First-principles data

At the DFT-r2SCAN level, an O atom (bonded to 1 Ga and 2 Zn; 3.35 Å from the defect) at interstitial H (charge -1; as a hydroxyl; nearest metals Zn at 2.6 Å, In at 2.6 Å, In at 2.7 Å, Ga at 3.0 Å and Ga at 3.1 Å) in amorphous phase of In-Ga-Zn-O with 1:3:2 cation stoichiometry (remark: not checked against measurements; a learned potential made the glass; metals trap two of the electrons, and in HSE06 such forms are almost never as stable as charge +1; without the cell's charged background, about 0.2 eV higher per unit of positive charge; with the core hole its sign may differ) shows an O 1s binding energy shift in the initial-state approximation, relative to the O mean in the pristine film of -0.22 eV and an initial-state chemical shift of the O 1s XPS binding energy from the same atom's defect-free value of -0.11 eV.

At the HSE06 ΔSCF on r2SCAN+rVV10 geometries level, a C atom (in a molecule with no bond to the surface; bonded to H, N and C; one of 2 alike) of intact adsorbed pyridine on a-SiO$_{2}$ (4.1 OH/nm²) (adsorbed at a surface density of 0.69 × 10¹⁴ per cm²) (remark: its lab check passed, but had no case like this; one small patch, and a learned potential made the glass; the surface is metastable, as it has a lower form) shows a C 1s BE (vs. E$_{vac}$ of the adsorbate-free surface, one-point calibration to experiment) of 291.37 eV.